formula  symmetry  method  hole-band spin splitting [meV]  spin-splitting coefficient αVB [eV Å]  energy separation of the spin-split conduction bands [meV]  conduction-band spin-splitting constant α [eV Å]
RbSn3Cl7  C2/m  r²SCAN + spin-orbit coupling  0.00  0.00  0.00  0.00
SbOF3  Imma  r²SCAN + spin-orbit coupling  0.00  0.00  0.00  0.00
Ag2PdCl6  Pnnm  r²SCAN + spin-orbit coupling  0.00  0.00  0.00  0.00
BaGeS3  P21/c  r²SCAN + spin-orbit coupling  0.00  0.00  0.00  0.00